Simulation summary

HSE03 gives CsCu2I3 (Cmcm) a theoretical smallest direct gap of 3.354 eV.